Calculated properties

amorphous P0.8B0.2O1.67N0.42 on 4H-SiC by r2SCAN (remark: a learned potential made the glass) => volumetric mass density of the gate dielectric 2.026 g/cm³, high-frequency dielectric constant of the insulator 2.231
amorphous Tb0.6Si0.4O1.7 on GaN by r2SCAN (remark: a learned potential made the glass) => volumetric mass density of the gate dielectric 5.755 g/cm³, high-frequency dielectric constant of the insulator 3.105
GaN channel with an a-Mg<sub>0.6</sub>Be<sub>0.4</sub>O dielectric by r2SCAN (remark: a learned potential made the glass) => volumetric mass density of the gate dielectric 2.730 g/cm³, high-frequency dielectric constant of the insulator 2.756
amorphous La0.8Si0.2O1.6 on 4H-SiC by r2SCAN (remark: a learned potential made the glass) => volumetric mass density of the gate dielectric 5.597 g/cm³, high-frequency dielectric constant of the insulator 3.793
amorphous Hf0.8Mg0.2O1.8 on monolayer MoSe2 by r2SCAN (remark: a learned potential made the glass; this method failed its lab check) => volumetric mass density of the gate dielectric 8.253 g/cm³, high-frequency dielectric constant of the insulator 3.931
GaN channel with an a-Ho<sub>0.9</sub>Ga<sub>0.1</sub>O<sub>1.5</sub> dielectric by r2SCAN (remark: a learned potential made the glass) => volumetric mass density of the gate dielectric 8.226 g/cm³, high-frequency dielectric constant of the insulator 3.767
MoS<sub>2</sub> monolayer channel with an a-CaMgO<sub>2</sub> dielectric by r2SCAN (remark: a learned potential made the glass; this method failed its lab check) => volumetric mass density of the gate dielectric 2.830 g/cm³, high-frequency dielectric constant of the insulator 3.084
4H-SiC channel with an a-Mg<sub>0.9</sub>Y<sub>0.1</sub>O<sub>1.05</sub> dielectric by r2SCAN (remark: a learned potential made the glass) => volumetric mass density of the gate dielectric 3.203 g/cm³, high-frequency dielectric constant of the insulator 3.020
GaSb channel with an a-Sr<sub>0.6</sub>B<sub>0.4</sub>O<sub>0.73</sub>N<sub>0.31</sub> dielectric by r2SCAN (remark: a learned potential made the glass; this method failed its lab check) => volumetric mass density of the gate dielectric 3.552 g/cm³, high-frequency dielectric constant of the insulator 3.006
GaN channel with an a-Ta<sub>0.7</sub>Y<sub>0.3</sub>O<sub>1.6</sub>N<sub>0.4</sub> dielectric by r2SCAN (remark: a learned potential made the glass) => volumetric mass density of the gate dielectric 7.121 g/cm³, high-frequency dielectric constant of the insulator 4.600
4H-SiC channel with an a-La<sub>0.7</sub>Ta<sub>0.3</sub>O<sub>1.8</sub> dielectric by r2SCAN (remark: a learned potential made the glass) => volumetric mass density of the gate dielectric 6.672 g/cm³, high-frequency dielectric constant of the insulator 4.055
4H-SiC channel with an a-Ge<sub>0.7</sub>Ga<sub>0.3</sub>O<sub>1.85</sub> dielectric by r2SCAN (remark: a learned potential made the glass) => volumetric mass density of the gate dielectric 3.868 g/cm³, high-frequency dielectric constant of the insulator 2.714
amorphous Si0.7Mg0.3O1.7 on GaN by r2SCAN (remark: a learned potential made the glass) => volumetric mass density of the gate dielectric 2.365 g/cm³, high-frequency dielectric constant of the insulator 2.247
4H-SiC channel with an a-BO<sub>0.91</sub>N<sub>0.39</sub> dielectric by r2SCAN (remark: a learned potential made the glass) => volumetric mass density of the gate dielectric 1.680 g/cm³, high-frequency dielectric constant of the insulator 2.305
WS<sub>2</sub> monolayer channel with an a-Sn<sub>0.6</sub>Nb<sub>0.4</sub>O<sub>2.2</sub> dielectric by r2SCAN (remark: a learned potential made the glass; this method failed its lab check) => volumetric mass density of the gate dielectric 4.943 g/cm³, high-frequency dielectric constant of the insulator 3.848
amorphous Zr0.8Sc0.2O1.16N0.5 on GaN by r2SCAN (remark: a learned potential made the glass) => volumetric mass density of the gate dielectric 5.097 g/cm³, high-frequency dielectric constant of the insulator 5.527
GaN channel with an a-Ta<sub>0.9</sub>Sc<sub>0.1</sub>O<sub>2.06</sub>N<sub>0.23</sub> dielectric by r2SCAN (remark: a learned potential made the glass) => volumetric mass density of the gate dielectric 6.883 g/cm³, high-frequency dielectric constant of the insulator 4.237
amorphous Ca2Ta2O7 on 4H-SiC by r2SCAN (remark: a learned potential made the glass) => volumetric mass density of the gate dielectric 5.414 g/cm³, high-frequency dielectric constant of the insulator 3.303
GaAs channel with an a-Tb<sub>0.7</sub>Zr<sub>0.3</sub>O<sub>1.65</sub> dielectric by r2SCAN (remark: a learned potential made the glass; this method failed its lab check) => volumetric mass density of the gate dielectric 7.139 g/cm³, high-frequency dielectric constant of the insulator 4.028
4H-SiC channel with an a-B<sub>0.5</sub>Si<sub>0.5</sub>O<sub>0.7</sub>N<sub>0.7</sub> dielectric by r2SCAN (remark: a learned potential made the glass) => volumetric mass density of the gate dielectric 2.178 g/cm³, high-frequency dielectric constant of the insulator 2.746
4H-SiC channel with an a-Ti<sub>0.6</sub>La<sub>0.4</sub>O<sub>1.31</sub>N<sub>0.33</sub> dielectric by r2SCAN (remark: a learned potential made the glass) => volumetric mass density of the gate dielectric 4.789 g/cm³, high-frequency dielectric constant of the insulator 5.083
GaN channel with an a-B<sub>0.5</sub>Si<sub>0.5</sub>O<sub>1.5</sub>N<sub>0.17</sub> dielectric by r2SCAN (remark: a learned potential made the glass) => volumetric mass density of the gate dielectric 2.021 g/cm³, high-frequency dielectric constant of the insulator 2.222
Si channel with an a-In<sub>0.7</sub>Sc<sub>0.3</sub>O<sub>1.29</sub>N<sub>0.14</sub> dielectric by r2SCAN (remark: a learned potential made the glass; this method failed its lab check) => volumetric mass density of the gate dielectric 5.699 g/cm³
amorphous Ta0.8Sc0.2O2.3 on GaN by r2SCAN (remark: a learned potential made the glass) => volumetric mass density of the gate dielectric 6.470 g/cm³, high-frequency dielectric constant of the insulator 3.894